Computed values

crystal, space group, case, theory, remark, result
bare (0001) surface of α-Al2O3, -, "band of the skeletal bend at Al bonded to six O (mixed with the Hf-O stretch of O bonded to three Al and Hf; antisymmetric Al-O stretch of O bonded to three Al and Hf; one mode per cell) at the reacting site after the step HfCl4 → HfCl3* + Cl*, cell area 1.4 nm²", rev-vdW-DF2, such values missed their lab check in r2SCAN+rVV10; the product may have lower forms, harmonic wavenumber 740 cm-1
α-cristobalite SiO2(101) with a single-silanol density of 4.9 nm⁻², -, "band of the wag of CH2 bonded to two C (one mode per cell) at the reacting site after the step O-H* + Si(nPr)(OMe)3 → O-Si(nPr)(OMe)2* + MeOH, cell area 1.6 nm²", DFT-PBEsol, such values missed their lab check in r2SCAN+rVV10; the product may have lower forms, harmonic wavenumber 1306 cm-1
bare Ru(0001), -, "band of the in-plane vibration of H bonded to three Ru (2 modes per cell) at the reacting site before the step Br* + H* → HBr (earlier: HBr dissociates at a bond to H), 1.0 nm² cell", DFT-PBEsol, such values missed their lab check in r2SCAN+rVV10, harmonic wavenumber (intensity-weighted mean) 821 cm-1
monoclinic HfO2, "P2_1/c, no. 14", "Si_Hf-H_i complex, charge +1, C1 symmetry, local vibrational mode: the highest of 6, mainly a stretch of O-H", PBEsol at r2SCAN's lattice, "rough, as the stretch pulls hard on its neighbours", harmonic wavenumber 3039 cm-1
otherwise H-covered Si(001)-2×1, -, "band of the Ge-Cl stretch of Cl bonded to Ge (one mode per cell) at the reacting site after the step SiH3Cl(g) → SiH3* + Cl* (at neighbouring atoms of two dimers in one row (bare Ge and bare Ge)), 2.4 nm² cell", DFT-PBEsol, the product may have lower forms, harmonic wavenumber 366 cm-1
"AlN(10-10), with one OH on each top Al and one H on each top N", -, "band of the Al-O stretch of OH bonded to Al (one mode per cell), 0.9 nm² cell", rev-vdW-DF2, -, harmonic wavenumber 777 cm-1
gaseous SOBr2⁺, -, "doublet, cation of: thionyl bromide", ωB97X-D3(BJ), -, harmonic wavenumber (mode 1 of 6 in ascending order) 133 cm-1; harmonic wavenumber (mode 2 of 6 in ascending order) 264 cm-1; harmonic wavenumber (mode 3 of 6 in ascending order) 297 cm-1; harmonic wavenumber (mode 4 of 6 in ascending order) 390 cm-1; harmonic wavenumber (mode 5 of 6 in ascending order) 501 cm-1; harmonic wavenumber (mode 6 of 6 in ascending order) 1258 cm-1
gaseous NbO(OH)⁺, -, "doublet, cation of: hydroxooxoniobium", ωB97X-D3(BJ), -, harmonic wavenumber (mode 1 of 6 in ascending order) 216 cm-1; harmonic wavenumber (mode 2 of 6 in ascending order) 437 cm-1; harmonic wavenumber (mode 3 of 6 in ascending order) 558 cm-1; harmonic wavenumber (mode 4 of 6 in ascending order) 813 cm-1; harmonic wavenumber (mode 5 of 6 in ascending order) 1120 cm-1; harmonic wavenumber (mode 6 of 6 in ascending order) 3844 cm-1
clean Co(0001), -, "band of the C-C stretch of CH3 bonded to C (mixed with the rock of CH3 bonded to C; skeletal bend at S bonded to C and three Co; one mode per cell) at the reacting site after the step EtSH → SEt* + H* (EtSH dissociates at a bond to H), cell area 0.8 nm²", rev-vdW-DF2, such values missed their lab check in r2SCAN+rVV10; the product may have lower forms, harmonic wavenumber 1028 cm-1
diamond (111) face with all top-layer carbon atoms singly terminated by hydrogen, -, "band of the C-H stretch of CH bonded to three C (one mode per cell) at the reacting site before the step C-H* + HfCl4 → C-HfCl3* + HCl, cell area 0.9 nm²", rev-vdW-DF2, -, harmonic wavenumber 2838 cm-1
gaseous ZrH2F⁺, -, "singlet, cation of: fluorodihydridozirconium", ωB97X-D3(BJ), -, harmonic wavenumber (mode 1 of 6 in ascending order) 419 cm-1; harmonic wavenumber (mode 2 of 6 in ascending order) 456 cm-1; harmonic wavenumber (mode 3 of 6 in ascending order) 550 cm-1; harmonic wavenumber (mode 4 of 6 in ascending order) 784 cm-1; harmonic wavenumber (mode 5 of 6 in ascending order) 1868 cm-1; harmonic wavenumber (mode 6 of 6 in ascending order) 1891 cm-1
InGaZnO4, "P2/m, no. 10", "Li_Zn-N_O complex, Ga and Zn ordered in rows, charge +3, C1 symmetry, local vibrational mode: the 3rd highest of 3 found about its light atoms, mainly a stretch of O-Li", PBEsol at r2SCAN's lattice, "its lab check passed, but had no case like this; further local modes may be missing; may lie within the host's longitudinal optical band", harmonic wavenumber 710 cm-1
cubic Y2O3, Ia-3, "interstitial H, charge +1, C1 symmetry, local vibrational mode: the 2nd highest of 3, a bend or wag of H across its bond to O", RPBE at r2SCAN's lattice, -, harmonic wavenumber 1011 cm-1
monoclinic ZrO2, P21/c, "C on O's site next to Mg on Zr's site, charge +4, at a 3-fold site of O, C1 symmetry, local vibrational mode: the 2nd highest of 3", PBEsol at r2SCAN's lattice, "its lab check passed, but had no case like this", harmonic wavenumber 1422 cm-1
monoclinic Ga2O3, -, "Mg_Ga-H_i complex, charge 0, at a 6-fold site of Ga, C1 symmetry, local vibrational mode: the 2nd highest of 2, a bend or wag of H across its bond to O", PBEsol at r2SCAN's lattice, -, harmonic wavenumber 1194 cm-1
gaseous GaOF, -, name: fluorooxogallium, ωB97X-D3(BJ), -, harmonic wavenumber (mode 1 of 4 in ascending order) 192 cm-1; harmonic wavenumber (mode 2 of 4 in ascending order) 192 cm-1; harmonic wavenumber (mode 3 of 4 in ascending order) 709 cm-1; harmonic wavenumber (mode 4 of 4 in ascending order) 980 cm-1